Calculated properties

With HSE06 on r²SCAN+rVV10 geometries, we obtain for zincblende Al0.67Sc0.33N with 2.08% Gd cation substitution (fully relaxed, single Al31Sc16GdN48 SQS) (remark: this method missed its lab check; 4f levels left out) a computed E_gap (counting any defect levels) of 3.83 eV.
With HSE06 on r²SCAN+rVV10 geometries, we obtain for polar orthorhombic (Pca21) HfO2 with Ba on 3.12% of the cation sites and compensating vacancies on 1.56% of the O sites (fully relaxed, single Hf31BaO63 SQS) (remark: not checked against measurements) a computed E_gap (counting any defect levels) of 5.58 eV.
Calculations on AbC AcB-stacked antiparallel bilayer HfS2 (under +4% biaxial strain, stacking listed bottom to top, anions in uppercase) with LDA (remark: not checked against measurements) yield a computed E_gap of 1.29 eV.
Calculations on polar orthorhombic (Pca21) HfO2 with Al on 6.25% of the cation sites and compensating vacancies on 1.56% of the O sites (on a (111) polar-phase template at +2% epitaxial strain, in its own energetically favored orientation, one Hf30Al2O63 quasirandom configuration) with HSE06 on r²SCAN+rVV10 geometries (remark: not checked against measurements) yield a computed E_gap (counting any defect levels) of 5.38 eV.
Calculations on rutile TiO2 with 1 Al for Ti and 1 Ta for Ti in 8 formula units (lowest arrangement found, stress-free, space group Cm) with PBEsol (remark: not checked against measurements) yield a computed E_gap of 1.99 eV.
With r²SCAN+rVV10, we obtain for rock salt GaN with Dy on 16.7% of the cation sites (stress-free, one quasi-random Ga40Dy8N48 cell) (remark: the same calculation in HSE06 missed its lab check; 4f levels left out) a computed E_gap (counting any defect levels) of 1.67 eV.
Calculations on tetragonal (P42/nmc) ZrO2 with Y on 3.12% of the cation sites, Sc on 3.12% of the cation sites and compensating vacancies on 1.56% of the O sites (stress-free, one quasi-random Zr30YScO63 cell) with HSE06 on r²SCAN+rVV10 geometries (remark: not checked against measurements) yield a computed E_gap (counting any defect levels) of 5.61 eV.
Calculations on In-doped rocksalt AlN with 16.7% of the cation sites substituted (fully relaxed, single Al40In8N48 SQS) with HSE06 on r²SCAN+rVV10 geometries (remark: this method missed its lab check) yield a computed E_gap (counting any defect levels) of 4.88 eV.
Calculations on polar orthorhombic (space group No. 29) HfO2 co-substituted with La (6.25% of cation sites) and Si (3.12% of cation sites) plus compensating O-site vacancies (1.56% of O sites) (fully relaxed, single Hf29La2SiO63 SQS) with HSE06 (remark: not checked against measurements; a more distorted form of the stress-free polar phase is lower) yield a computed E_gap (counting any defect levels) of 5.65 eV.
Calculations on polar orthorhombic (Pca21) Hf0.5Zr0.5O2 ((111)-oriented film at -1% biaxial strain, single Hf16Zr16O64 special quasirandom structure) with HSE06 on r²SCAN+rVV10 geometries (remark: not checked against measurements) yield a computed E_gap of 5.73 eV.
With r2SCAN, we obtain for Ti-alloyed polar Pca2₁ ZrO2 with Ti on 18.8% of cation sites (fully relaxed, single Zr26Ti6O64 SQS) (remark: not checked against measurements) a computed E_gap (counting any defect levels) of 3.27 eV.
With HSE06 on r²SCAN+rVV10 geometries, we obtain for polar orthorhombic (Pca21) HfO2 with Zr on 25% of the cation sites, with the dopants filling adjacent cation planes in turn, normal to the polar phase's b axis (stress-free, Hf24Zr8O64 cell, lowest unconstrained path found for polarization reversal in 32 formula units) a computed E_gap (at the transition state) of 5.79 eV.
Calculations on P42/nmc Hf0.5Zr0.5O2 containing 3.12 cation% Gd, 3.12 cation% Sc and compensating vacancies on 1.56% of O sites (fully relaxed, single Hf15Zr15GdScO63 SQS) with HSE06 (remark: not checked against measurements; the tetragonal cell is distorted, and is tetragonal only on average; 4f levels left out) yield a computed E_gap (counting any defect levels) of 5.71 eV.
Calculations on wurtzite Al0.75Sc0.25N with 4.17% In on the cation sublattice (fully relaxed, single Al34Sc12In2N48 SQS) with PBEsol (remark: the same calculation in HSE06 missed its lab check) yield a computed E_gap (counting any defect levels) of 3.42 eV.
With PBEsol, we obtain for tetragonal (P42/nmc) ZrO2 with Ga on 6.25% of the cation sites and V on 6.25% of the cation sites (stress-free, one quasi-random Zr28Ga2V2O64 cell) (remark: not checked against measurements; the tetragonal cell is distorted, and is tetragonal only on average) a computed E_gap (counting any defect levels) of 2.55 eV.
With HSE06 on r²SCAN+rVV10 geometries, we obtain for vacancy-compensated Mn-doped Hf0.5Zr0.5O2 in the antipolar Pbca structure, 6.25% Mn on cation sites, 3.12% V_O on O sites (fully relaxed, single Hf15Zr15Mn2O62 SQS) (remark: not checked against measurements) a computed E_gap (counting any defect levels) of 3.76 eV.
Calculations on wurtzite AlN with Ca on 25% of the cation sites and Si on 25% of the cation sites (stress-free, one quasi-random Al24Ca12Si12N48 cell) with HSE06 (remark: this method missed its lab check) yield a computed E_gap (counting any defect levels) of 3.39 eV.
Calculations on anatase TiO2 ((101) film at +0.5% biaxial strain, space group C2/m) with G0W0@PBEsol on r²SCAN+rVV10 geometries (remark: not checked against measurements) yield a computed E_gap of 3.87 eV.
Calculations on polar orthorhombic (Pca21) Hf0.5Zr0.5O2 with S on 3.12% of the anion sites (stress-free, one quasi-random Hf16Zr16O62S2 cell, uniform polarization reversal through the tetragonal structure) with HSE06 on r²SCAN+rVV10 geometries (remark: the tetragonal structure is distorted) yield a computed E_gap (at the transition state) of 4.07 eV.
Calculations on polar orthorhombic (Pca21) Hf0.5Zr0.5O2 with Y on 3.12% of the cation sites, Gd on 3.12% of the cation sites and compensating vacancies on 1.56% of the O sites (stress-free, one quasi-random Hf15Zr15YGdO63 cell, lowest unconstrained path found for polarization reversal in 32 formula units) with HSE06 on r²SCAN+rVV10 geometries (remark: 4f levels left out) yield a computed E_gap (at the transition state) of 5.28 eV.
Calculations on the 180° wall between polar domains on the (21-30) plane of wurtzite GaN (IDB*, kink density 1 per 2.5 cells, wall displacement via kink migration, εxx = εyy = -1% with z along the polar axis) with HSE06 on r²SCAN+rVV10 geometries (remark: not checked against measurements; small changes of the gap are unreliable) yield a computed E_gap (of a single domain, on the supercell's k-mesh) of 3.27 eV, a computed E_gap (with the walls, on the supercell's k-mesh) of 3.34 eV, a valence band maximum relative to that of a single domain of -0.02 eV and a conduction band minimum relative to that of a single domain of 0.04 eV.
With HSE06, we obtain for wurtzite AlN with Sc on 41.7% of the cation sites, with the dopants filling whole columns along c (stress-free, Al28Sc20N48 cell) (remark: this method missed its lab check) a computed E_gap (counting any defect levels) of 4.22 eV.
With HSE06 on r²SCAN+rVV10 geometries, we obtain for antipolar orthorhombic (Pbca) ZrO2 with Ba on 3.12% of the cation sites and compensating vacancies on 1.56% of the O sites (clamped to the polar phase's (111) plane at -2% biaxial strain, in its own lowest orientation, one quasi-random Zr31BaO63 cell) (remark: not checked against measurements) a computed E_gap (counting any defect levels) of 5.33 eV.
Calculations on t-phase ZrO2 (P42/nmc) with 6.25% Zn (cation-site basis) and 3.12% compensating O vacancies (O-site basis) (fully relaxed, single Zr30Zn2O62 SQS) with HSE06 (remark: not checked against measurements) yield a computed E_gap (counting any defect levels) of 5.59 eV.
With HSE06 on r²SCAN+rVV10 geometries, we obtain for antipolar orthorhombic Pbca ZrO2 with a titanium cation fraction of 6.25% (on a (111) polar-phase template at +3% epitaxial strain, in its own energetically favored orientation, one Zr30Ti2O64 quasirandom configuration) (remark: not checked against measurements) a computed E_gap (counting any defect levels) of 4.47 eV.
With HSE06 on r²SCAN+rVV10 geometries, we obtain for C-alloyed SrTiO3 perovskite with 1 C on the Ti sublattice per 4 formula units (P1 space group, no applied stress) (remark: not checked against measurements) a computed E_gap of 3.84 eV.
Calculations on vacancy-compensated Gd-doped Hf0.5Zr0.5O2 in the antipolar Pbca structure, 6.25% Gd on cation sites, 1.56% V_O on O sites (fully relaxed, single Hf15Zr15Gd2O63 SQS) with HSE06 on r²SCAN+rVV10 geometries (remark: not checked against measurements; 4f levels left out) yield a computed E_gap (counting any defect levels) of 5.02 eV.
Calculations on wurtzite ZnO with 8.33% Ca on the cation sublattice ((0001)-oriented film at -2% biaxial strain, single Zn44Ca4O48 special quasirandom structure) with PBEsol (remark: the same calculation in HSE06 missed its lab check) yield a computed E_gap (counting any defect levels) of 0.94 eV.
Calculations on wurtzite Al0.83Sc0.17N with 16.7% La on the cation sublattice (unstressed, one Al32Sc8La8N48 SQS, uniform polarity inversion across the flat-layer hexagonal state) with HSE06 on r²SCAN+rVV10 geometries yield a computed E_gap (at the transition state) of 2.37 eV.
Calculations on monoclinic (P21/c) HfO2 (clamped to the polar phase's (101) plane at +2% biaxial strain, in its own lowest orientation) with r2SCAN (remark: not checked against measurements) yield a computed E_gap of 4.91 eV.
Calculations on polar orthorhombic (space group No. 29) HfO2 co-substituted with Y (6.25% of cation sites) and Ti (3.12% of cation sites) plus compensating O-site vacancies (1.56% of O sites) (fully relaxed, single Hf29Y2TiO63 SQS) with HSE06 on r²SCAN+rVV10 geometries (remark: not checked against measurements) yield a computed E_gap (counting any defect levels) of 4.32 eV.
With LDA, we obtain for zincblende AlN with 16.7% Y cation substitution (fully relaxed, single Al40Y8N48 SQS) (remark: the same calculation in HSE06 missed its lab check) a computed E_gap (counting any defect levels) of 2.81 eV.